RuAl (Pm-3m, #221), Fe_Ru at the (110) APB, 1/2[1-11] shift, after a sideways translation away from the ideal geometry; DFT-r2SCAN; local magnetic moment on Fe in the site adjacent to the fault plane 2.58 Bohr magnetons; magnetic moment of Fe far from the fault 2.78 Bohr magnetons
Ir (Fm-3m, #225), Fe diffusion via vacancies, Ir-site substitutional–vacancy pair, vacancy also on the Ir site; optB86b-vdW on r2SCAN geometries; local magnetic moment on Fe in the most stable configuration 2.35 Bohr magnetons
TiSi2 (Fddd), Fe migration by the vacancy mechanism, on Ti's site, paired with a vacancy of Ti, axes a < b < c; PBEsol on r2SCAN geometries; local magnetic moment on Fe in the most stable configuration 0.0 Bohr magnetons
BN (F-43m, #216), Fe substituting for B at the (111) coherent twin boundary, rotational twin, defect charge q = 0; DFT-r2SCAN; local magnetic moment on Fe in the site adjacent to the fault plane 3.68 Bohr magnetons; magnetic moment of Fe far from the fault 0.72 Bohr magnetons
IrAl (Pm-3m), Fe on Ir's site at the antiphase boundary on (110), with a shift of 1/2[1-11], after sliding sideways from the ideal structure; DFT-r2SCAN; local magnetic moment on Fe in the site adjacent to the fault plane 2.46 Bohr magnetons
Ge (Fd-3m, #227), Fe occupying an interstitial site at a (111) extrinsic fault, q = 0; r2SCAN (VASP); magnetic moment of Fe (on the lowest site in or beside the fault) 1.96 μB; magnetic moment of Fe far from the fault 2.24 Bohr magnetons
NiSi (Pnma), Fe migration by the interstitial mechanism, axes b < a < c; optB86b-vdW on r2SCAN geometries; local magnetic moment on Fe in the most stable configuration 0.0 Bohr magnetons
Pt (Fm-3m, #225), substitutional Fe on the Pt site at the maximum of the generalized stacking fault energy (GSFE) curve for 1/6[11-2] slip on the (111) plane; DFT-r2SCAN (remark: this method probably overstates the magnetism); local magnetic moment on Fe in the site adjacent to the fault plane 3.52 Bohr magnetons; magnetic moment of Fe far from the fault 3.51 Bohr magnetons
Ag (Fm-3m), Fe on Ag's site at the coherent twin boundary on (111); DFT-r2SCAN (remark: an electronic state is unsure); local magnetic moment on Fe in the site adjacent to the fault plane 3.16 Bohr magnetons; magnetic moment of Fe far from the fault 3.15 Bohr magnetons
GaSb (F-43m), Fe on Ga's site at the antiphase boundary on (110), charge 0; DFT-r2SCAN; local magnetic moment on Fe in the site adjacent to the fault plane 3.60 Bohr magnetons; magnetic moment of Fe far from the fault 3.59 Bohr magnetons